The reaction O-H* + O-VOCl2* → (O)2VOCl* + HCl (later ligand exchange; following O-H* + VOCl3 → O-VOCl2* + HCl; the grafted V is bonded to one O of the surface) on amorphous SiO2 with 4.1 OH per nm² (1.45 nm² cell) was studied in r²SCAN+rVV10 (remark: this method missed its lab check on barriers; one patch of a glass that a learned potential made), where its activation barrier (from the start of the path) equals 0.66 eV, its reverse barrier (from the adsorbed products) equals 0.20 eV and its overall barrier (largest rise from any state to a later one, desorption included) equals 0.73 eV.
Within HSE06 on r²SCAN geometries, an O atom (bonded to 3 Ga; 3.35 Å from the defect) at an O vacancy with one H 3.4 Å away (charge +1; as H on metal; the missing O was bonded to 2 Ga and 1 Zn; the metals nearest to the vacant site are Ga at 1.7 Å, Ga at 2.0 Å, Zn at 2.1 Å, Ga at 3.3 Å and Zn at 3.4 Å) in amorphous GaZnO_x (Ga/Zn = 2/1) (remark: such values missed their lab check; a learned potential made the glass) is found to have a quadrupole coupling C_Q of ¹⁷O of 5.81 MHz.
the surface reaction BH$_2$N(C(CH$_3$)(NCH$_3$))(CH$_3$)(ads) → BHN(C(CH$_3$)(NCH$_3$))(CH$_3$)(ads) + H(ads) on Cu(111) was studied in harmonic transition-state theory on r²SCAN+rVV10//rev-vdW-DF2 (remark: the same calculation in rev-vdW-DF2 missed its lab check on barriers; a lower, chelated state may have been missed), where its log10 of the forward rate constant in s⁻¹ (200 °C) equals 6.6, its log10 of the forward rate constant in s⁻¹ (300 °C) equals 7.8 and its log10 of the forward rate constant in s⁻¹ (400 °C) equals 8.7.
gaseous RhH(CH2CHCH2)(CH3O)(CO) was studied in ωB97X-D3(BJ), where its dipole moment equals 3.61 D.
An O atom (neighbours Ga at 1.86 Å (which has 3 O), In at 2.08 Å (4 O), In at 2.15 Å (5 O); 2.6 Å from the defect) at an O vacancy holding one H (charge 0; as H on metal; the missing O was bonded to 1 In and 2 Ga; nearest metals Ga at 1.7 Å, In at 2.2 Å, Ga at 2.8 Å, Ga at 2.8 Å and Ga at 3.3 Å) in amorphous In-Ga-Zn oxide (In:Ga:Zn = 1:3:2) was studied in r²SCAN (remark: not checked against measurements; a learned potential made the glass; this form is never the stable one in HSE06), where its isotropic ¹⁷O hyperfine coupling equals -51.4 MHz, its principal ¹⁷O hyperfine value (smallest in size) equals -38.2 MHz, its principal ¹⁷O hyperfine value (middle in size) equals -38.5 MHz and its principal ¹⁷O hyperfine value (largest in size) equals -77.5 MHz.
Within rev-vdW-DF2//r²SCAN+rVV10, the ligand transfer Cl* + H(Me2amd) → Me2amd* + HCl (Me2amd = N,N'-dimethylacetamidinate), which hands Me2amd to a top Hf atom (originally bonded to 4 O and 3 Cl) on chlorine-terminated m-HfO$_2$($\bar{1}$11) with a Cl surface density of 9.2 nm⁻² (lateral cell area of 1.31 nm²) (remark: not checked against measurements; a far lower form of the product probably exists; a surface atom is also pulled from its site; includes the strain of a crowded layer; the product has a lower form) is found to have a reaction energy (from the separated reactants to the separated products) of 1.32 eV.
An O atom (neighbours Zn at 1.97 Å (which has 4 O), Zn at 2.07 Å (5 O), In at 2.08 Å (5 O), In at 2.29 Å (5 O); 2.93 Å from the defect) at an O vacancy (charge 0; the missing O was bonded to 1 In and 3 Zn; nearest metals Zn at 1.7 Å, Zn at 1.8 Å, In at 2.2 Å, Zn at 2.7 Å and In at 3.0 Å) in amorphous InZnO_x (In/Zn = 1/2) was studied in HSE06 ΔSCF on r²SCAN geometries (remark: not checked against measurements; a learned potential made the glass; it may ionize in a larger cell; includes a lasting rearrangement of the glass), where its core-level O 1s binding-energy shift (relative to its element's mean in the defect-free film) equals -0.13 eV.
Within RPBE//rev-vdW-DF2, the reaction Ru(C2H5)Cp(CO)2* → Ru(C2H5)(CO)2* + (Cp)* on Ru(0001) precovered with 7.5 NH per nm² (simulation cell of 1.59 nm² in the surface plane) (remark: the layer has a lower arrangement that the search missed; the reactant is unbound in this method, so this means little) is found to have an activation barrier from the adsorbed reactant of 1.31 eV.